DFT results

Hf3VN in Cmcm; r²SCAN; theoretical density 12.11 g/cc; ⟨dNN⟩ 2.355 Å; unit-cell parameter a 3.154 Å; unit-cell parameter b 11.93 Å; lattice parameter c 8.746 Å; average bond length from V to its 8 closest atoms 2.861 Å
NbSe2H in R3m; HSE06+D3; theoretical density 6.308 g/cc; ⟨dNN⟩ 2.287 Å; average bond length from Nb to its 3 closest atoms 1.956 Å
Mn2VSi in F-43m; GGA-PBEsol (remark: doubtful); theoretical density 6.876 g/cc; ⟨dNN⟩ 2.456 Å; average bond length from Mn to its 8 closest atoms 2.456 Å; average bond length from V to its 8 closest atoms 2.456 Å
SbNbO4 in C2/c; HSE; theoretical density 5.893 g/cc; ⟨dNN⟩ 1.977 Å; unit-cell parameter a 6.982 Å; unit-cell parameter b 11.21 Å; lattice parameter c 4.953 Å; lattice angle β of the conventional cell 125.9 ° [measured: SbNbO4 (stibiocolumbite, Pna21): density = 5.68 g/cm³]
CoTaNbSe6 in Cm; r2SCAN+rVV10; theoretical density 6.863 g/cc; ⟨dNN⟩ 2.447 Å; unit-cell parameter a 12.70 Å; unit-cell parameter b 3.356 Å; lattice parameter c 10.42 Å; lattice angle β of the conventional cell 118.5 °
La4Cu4As3P in Imm2; r²SCAN; theoretical density 6.990 g/cc; ⟨dNN⟩ 2.626 Å; unit-cell parameter a 4.117 Å; unit-cell parameter b 17.22 Å; lattice parameter c 7.140 Å; average bond length from P to its 3 closest atoms 2.326 Å
Ni2CuAuTe8 in C2/m; r²SCAN; theoretical density 7.763 g/cc; ⟨dNN⟩ 2.616 Å; unit-cell parameter a 10.57 Å; unit-cell parameter b 7.921 Å; lattice parameter c 8.837 Å; lattice angle β of the conventional cell 126.0 °
beta-Mg2P2O7 in C2/m; GGA-PBEsol; theoretical density 3.147 g/cc; ⟨dNN⟩ 1.629 Å; unit-cell parameter a 6.448 Å; unit-cell parameter b 8.302 Å; lattice parameter c 4.511 Å; lattice angle β of the conventional cell 103.4 ° [measured: Mg2P2O7 (monoclinic, P21/c): density = 3.06 g/cm³]